| Formula | Space group | Case | Theory | Average electron effective mass [m0] |
|---|---|---|---|---|
| trigonal Ga4Al2P3As3 | P3m1, no. 156 | ε_[11-20] = -1%, uniaxial | GGA-PBEsol | 0.12 |
| rhombohedral Al2TeSe | R3m, no. 160 | - | revPBE+D3(BJ) | 0.37 |
| orthorhombic Ba2ZrTiO6 | Pmm2, no. 25 | -1% equibiaxial strain in (001) | GGA-PBE | 0.70 |
| Ba3HfTi2O9 | Cmm2 | - | GGA-PBEsol | 0.64 |
| Zr2Se3S | - | two-dimensional structure, under an in-plane biaxial strain of +1.5% | GGA-PBE | 0.41 |
| monoclinic MgZnO2 | Pm, no. 6 | -2% equibiaxial strain in (010) | GGA-PBE | 0.27 |
| triclinic InAl2GaAs3Sb | P1, no. 1 | - | r²SCAN | 0.08 |
| CaB2SnO6 | R-3 | - | GGA-PBE | 0.71 |